According to PBEsol, Ga$_3$Co (P4$_2$/mnm, No. 136) (-0.5% uniaxial deformation along [001]) has an E(ε) − E(0) of 0.218 meV atom⁻¹ and a σ (uniaxial, tension positive) of -0.608 GPa.

At the GFN1-xTB (tight binding) level, GaInP$_2$ (P3m1, No. 156) (under biaxial strain of -1.2% in the (0001) plane) shows an E(ε) − E(0) of 3.161 meV atom⁻¹ and an average in-plane stress (σ$_{xx}$ + σ$_{yy}$)/2 (tensile > 0) of -1.773 GPa.

At the PET-OMat-S (machine-learned potential) level, Cr$_2$WB$_3$ (Amm2, No. 38) (under biaxial strain of +1% in the (001) plane) shows an E(ε) − E(0) of 2.986 meV atom⁻¹ and an average in-plane stress (σ$_{xx}$ + σ$_{yy}$)/2 (tensile > 0) of 5.178 GPa.

According to MACE-MPA-0 (machine-learned potential), alpha-KHF$_2$ (+0.75% uniaxial deformation along [100]) has an E(ε) − E(0) of 0.106 meV atom⁻¹ and a σ (uniaxial, tension positive) of 0.314 GPa.